Calculated properties

* LiSn₄Se₈ (space group C2/m, No. 12): DFT-r2SCAN magnetic moment 0.00 μB per atom
* Co3Sb (space group Cmcm): DFT-r2SCAN magnetic moment 1.32 μB per atom
* Y₂Ni₂O₇ (space group Imma, No. 74): DFT-r2SCAN magnetic moment 0.00 μB per atom
* MnGa₄ (space group Im3̄m, No. 229): DFT-r2SCAN magnetic moment 0.00 μB per atom
* Co4AlSi3 (space group R3): DFT-r2SCAN (remark: the magnetic order is undecided) magnetic moment 0.00 μB per atom
* Nb3Pd7Te2 (space group P-4m2): DFT-r2SCAN magnetic moment 0.00 μB per atom
* CoRhGe₂ (space group P2₁, No. 4): DFT-r2SCAN magnetic moment 0.00 μB per atom
* corundum-type Mg₄Ta₂O₉ (space group P3̄c1, No. 165): DFT-r2SCAN magnetic moment 0.00 μB per atom
* CsHf₂P₃ (space group P3̄m1, No. 164): r2SCAN+rVV10 magnetic moment 0.00 μB per atom
* FePd12Pt3 (space group Im-3m): DFT-r2SCAN magnetic moment 0.56 μB per atom
* Tl₄TiO₄ (space group I4₁/a, No. 88): r2SCAN+rVV10 magnetic moment 0.00 μB per atom
* FeSi5O12 (space group P2): r2SCAN+U (remark: the magnetic order is undecided) magnetic moment 0.22 μB per atom
* Sc₄O (space group P6₃/mmc, No. 194): DFT-PBEsol magnetic moment 0.00 μB per atom
* PtSc₆Cl₁₀ (space group P1̄, No. 2): HSEsol magnetic moment 0.00 μB per atom
* SrNdGaO₄ (space group Cmcm, No. 63): rev-vdW-DF2 (remark: 4f moments left out) magnetic moment 0.00 μB per atom
* W₂NiPt₃ (space group Pmma, No. 51): DFT-r2SCAN magnetic moment 0.00 μB per atom
* Li3Pd4Sc3Te14 (space group P3m1): r2SCAN+rVV10 magnetic moment 0.00 μB per atom
* Sn2TeSe (space group Pmc21): DFT-r2SCAN magnetic moment 0.00 μB per atom
* Rb₃TlBi₄Se₈ (space group R3̄m, No. 166): r2SCAN+rVV10 magnetic moment 0.00 μB per atom
* indium(II) telluride (InTe) (space group P6̄2c, No. 190): DFT-r2SCAN magnetic moment 0.00 μB per atom
* Ca3Mg2RuO3 (space group P4/nmm): r2SCAN+rVV10 (remark: the magnetic order is undecided) magnetic moment 0.03 μB per atom
* Sr₃PtBO₂N (space group P4/nmm, No. 129): r2SCAN+rVV10 magnetic moment 0.00 μB per atom
* Tl₂ZnB₂O₅ (space group P1̄, No. 2): DFT-r2SCAN magnetic moment 0.00 μB per atom
* Cs₈Cr₃TeO₁₆ (space group Pm, No. 6): r2SCAN+U magnetic moment 0.00 μB per atom
* Mg₁₄Pt₁₆Tl₃ (space group P4/mmm, No. 123): DFT-r2SCAN magnetic moment 0.00 μB per atom
* YPd₂Al₃ (space group P6/mmm, No. 191): DFT-r2SCAN magnetic moment 0.00 μB per atom
* Ca7La16BeSn8O48 (space group P1): DFT-HSE06 magnetic moment 0.00 μB per atom
* YCuMg₂S₄ (space group Cmcm, No. 63): DFT-r2SCAN magnetic moment 0.00 μB per atom
* GeTe3 (space group P-3m1): r2SCAN+rVV10 magnetic moment 0.00 μB per atom
* TlMg₅Cd₃Se₉ (space group P1, No. 1): HSEsol magnetic moment 0.00 μB per atom
* ZrCuGa (space group F4̄3m, No. 216): r2SCANh magnetic moment 0.00 μB per atom
* CuIn₁₁W₁₂O₄₈ (space group Fmmm, No. 69): r2SCAN+U (remark: the magnetic order is undecided) magnetic moment 0.14 μB per atom